DFT results

Task: estimate the ωB97M-V//ωB97X-D3(BJ) result for the gas-phase dissociation PO2H⁻ → P(O)H + O⁻ (remark: not checked against measurements).
Answer: energy change on dissociation at 0 K 5.43 eV

Task: estimate the transition-state theory on optB88-vdW//r2SCAN+rVV10 result for the reaction C3H9Si* + H2O → C3H10OSi + H* at a full inhibitor layer of (diethylamino)trimethylsilane (bound by SiMe3(NEt2) + H* → SiC3H9* + C4H11N; 2.5 per nm²) on non-crystalline HfO2 with 6.7 surface OH groups per square nanometer (at a gas pressure of 10 Pa, in a 1.19 nm² simulation cell) (remark: r2SCAN+rVV10 missed its lab check on layers' densities and losses; one patch of a glass that a learned potential made; the loss may only thin the layer; with estimated vibrations).
Answer: log10(r_net / s⁻¹) per site at 150 °C, competing reactions neglected -14.1, log10(r_net / s⁻¹) per site at 250 °C, competing reactions neglected -11.3, log10(r_net / s⁻¹) per site at 350 °C, competing reactions neglected -9.4 and log10(r_net / s⁻¹) per site at 450 °C, competing reactions neglected -8.0

Q: What does r2SCAN on r2SCAN+rVV10 geometries give for a surface O atom (bonded to Si, and to Si of the adsorbate; level with the adsorbate-free surface's top heavy atom) beside the adsorbed product of the step O-H* + SiH2I2 → O-SiH2I* + HI on α-cristobalite SiO2 (101) with silanol number αOH = 4.9 nm⁻² (single silanols) (surface coverage 0.61 nm⁻²) (remark: the product may have lower forms)?
A: The Bader effective charge of oxygen in the ground state is -1.63 e and the net Bader charge of the core-ionized oxygen atom, core-hole charge included is -0.91 e.

Q: What does r²SCAN give for tetragonal MoSi2 (moly disilicide) in I4/mmm (C11b phase, pure shear stress on the (110) plane in the [1-11] direction)?
A: The minimum acoustic wave modulus ρv_min² (21% shear strain) is 49.0 GPa.